wurtzite GaN (No. 186), Ge_N, charge +2, spin 3/2, about C3v symmetry, nucleus: Ga with 4 N at 1.92 to 1.96 Å, 5.0 Å from the atom with the most spin, mean of 6 alike by PBEsol on HSE06 geometries (remark: the isotropic part lacks core polarization) → ⁶⁹Ga isotropic hyperfine coupling 6.21 MHz, ⁶⁹Ga anisotropic hyperfine parameter b (A∥ = a + 2b) 1.55 MHz